formula, case, functional, remark, one-third of the trace of the ¹H hyperfine tensor [MHz], smallest-magnitude principal value of the ¹H hyperfine tensor [MHz], intermediate-magnitude principal value of the ¹H hyperfine tensor [MHz], ¹H hyperfine interaction along the principal axis of strongest coupling [MHz]
Ga-Zn-O in the amorphous phase (Ga:Zn at. ratio 1:2), "H atom (neighbours Zn at 1.85 Å (which has 4 O), Zn at 1.86 Å (4 O); nearest O at 2.37 and 2.47 Å) with the most spin in its sphere at interstitial H (charge 0; as H on metal; nearest metals Zn at 1.9 Å, Zn at 1.9 Å, Zn at 2.8 Å, Ga at 2.9 Å and Ga at 3.4 Å)", HSE06 on r²SCAN geometries, a learned potential made the glass; the structure isn't a minimum in HSE06; this form is never the stable one in HSE06, 999, 997, 999, 1003
"a-InGaZnO4 (low density, 5.24 g/cc)", "H atom (neighbours Ga at 1.64 Å (which has 4 O), Zn at 1.78 Å (3 O); nearest O at 2.79 and 2.82 Å) at an O vacancy holding two H (charge +1; as one H on metal and a hydroxyl; the missing O was bonded to 1 In, 1 Ga and 1 Zn; nearest metals Ga at 1.7 Å, Zn at 2.0 Å, Zn at 2.9 Å, In at 3.0 Å and In at 3.6 Å)", LAK on r²SCAN geometries, not checked against measurements; a learned potential made the glass, 8.5, 7.6, 8.1, 9.8
In-Zn-O in the amorphous phase (In:Zn at. ratio 1:1), "H atom (neighbours Zn at 1.76 Å (which has 4 O), Zn at 1.85 Å (4 O); nearest O at 2.41 and 2.43 Å) with the most spin in its sphere at interstitial H (charge 0; as H on metal; nearest metals Zn at 1.8 Å, Zn at 1.8 Å, In at 3.6 Å, In at 3.6 Å and Zn at 3.6 Å)", r2SCAN meta-GGA, a learned potential made the glass; this form is never the stable one in HSE06, 811, 810, 811, 812
amorphous In-Ga-Zn-O (In:Ga:Zn = 1:1:2), "H atom (neighbours Zn at 1.70 Å (which has 3 O), Zn at 1.86 Å (4 O); nearest O at 2.51 and 2.54 Å; H at 2.27 Å) with the most spin in its sphere at an O vacancy holding two H (charge +1; as two H on metals; the missing O was bonded to 1 Ga and 2 Zn; nearest metals Ga at 1.9 Å, Zn at 2.0 Å, Zn at 2.2 Å, Zn at 3.2 Å and Ga at 3.3 Å)", r2SCAN meta-GGA, a learned potential made the glass; the structure isn't a minimum in HSE06; this form is never the stable one in HSE06, 668, 666, 666, 672